Simulation summary

Ba6TiO8 in Fm-3m was studied in rigid-ion Morse (force field), where its lowest q = 0 optical phonon frequency ν_opt (minus sign if imaginary) equals 56.20 cm⁻¹.

Within mBEEF, monoclinic Zr2TiPtS8 in P2/m, No. 10 (+3.6% [010] uniaxial strain, lateral dimensions fixed) is found to have a calculated bandgap of 0.68 eV.

Within HISS, rhombohedral TiWS3Se in R3m, No. 160 is found to have a DOS within ~0.2 eV of E_F of 0.178 states/eV per atom.

KInSe2 in R-3m (on the lattice of AgInSe2) was studied in PBEsol, where its incompressibility equals 98 GPa.

Within mBJ, rhombohedral CaTl2MoWO8 in R3m, No. 160 is found to have a calculated minimum direct energy gap of 4.181 eV.

tetragonal Tl2AsBi in I-42d, No. 122 was studied in LDA (remark: doubtful: it includes the strain energy of another functional's geometry), where its enthalpy of formation equals 0.21 eV atom⁻¹.

Pd3Se2 in R32 was studied in PBEsol (remark: without LO-TO splitting), where its highest optical phonon frequency at Γ equals 223 cm⁻¹.

Within PBEsol, tetragonal CaPdPtGe2 in I-4m2, No. 119 is found to have a DOS within ~0.2 eV of E_F of 0.530 states/eV per atom.